Within DD-r2SCANH with spin-orbit coupling, Ba2YAsO6 (space group Fm-3m) is found to have a bandgap difference (lowest direct − fundamental, DD-r2SCANH) of 0.06 eV.
Within DD-r2SCANH with spin-orbit coupling, cubic perovskite cesium cadmium fluoride (space group #221) is found to have a bandgap difference (lowest direct − fundamental, DD-r2SCANH) of 1.18 eV.
Within DD-r2SCANH with spin-orbit coupling, tetragonal Ag2 Na1 O4 P1 (space group #121) is found to have a bandgap difference (lowest direct − fundamental, DD-r2SCANH) of 0.29 eV.
Within DD-r2SCANH, Al3BO6 (space group P21) is found to have a bandgap difference (lowest direct − fundamental, DD-r2SCANH) of 0.07 eV.
Within DD-r2SCANH with spin-orbit coupling, LaAgOSe (space group P4/nmm) is found to have a bandgap difference (lowest direct − fundamental, DD-r2SCANH) of 0.00 eV.
orthorhombic ZnGeN₂ (zinc germanium nitride) (space group #26) was studied in DD-r2SCANH with spin-orbit coupling, where its bandgap difference (lowest direct − fundamental, DD-r2SCANH) equals 0.00 eV.
elpasolite Cs₂NaScBr₆ was studied in DD-r2SCANH with spin-orbit coupling, where its bandgap difference (lowest direct − fundamental, DD-r2SCANH) equals 0.00 eV.
Within DD-r2SCANH, NaB2CO5 (space group P1) is found to have a bandgap difference (lowest direct − fundamental, DD-r2SCANH) of 0.08 eV.
Within DD-r2SCANH with spin-orbit coupling, monoclinic gallium sesquisulfide is found to have a bandgap difference (lowest direct − fundamental, DD-r2SCANH) of 0.00 eV.
Mg3Sc2Si3O12 (space group P21/c) was studied in DD-r2SCANH, where its bandgap difference (lowest direct − fundamental, DD-r2SCANH) equals 0.00 eV.
Within DD-r2SCANH with spin-orbit coupling, CsPbF3 (space group R3c) is found to have a bandgap difference (lowest direct − fundamental, DD-r2SCANH) of 0.03 eV.
orthorhombic Na2 Pt1 Se2 (space group #36) was studied in DD-r2SCANH with spin-orbit coupling, where its bandgap difference (lowest direct − fundamental, DD-r2SCANH) equals 0.45 eV.
rhombohedral Al1 Cd1 Sb1 Te1 (space group #160) was studied in DD-r2SCANH with spin-orbit coupling, where its bandgap difference (lowest direct − fundamental, DD-r2SCANH) equals 0.00 eV.
Within DD-r2SCANH with spin-orbit coupling, orthorhombic Y(OH)F₂·H₂O (space group #62) is found to have a bandgap difference (lowest direct − fundamental, DD-r2SCANH) of 0.00 eV.
orthorhombic Ir1 S3 Sc1 (space group #62) was studied in DD-r2SCANH with spin-orbit coupling, where its bandgap difference (lowest direct − fundamental, DD-r2SCANH) equals 0.02 eV.
Within DD-r2SCANH with spin-orbit coupling, monoclinic Rh₂O₃ (rhodium sesquioxide) (space group #11) is found to have a bandgap difference (lowest direct − fundamental, DD-r2SCANH) of 0.33 eV.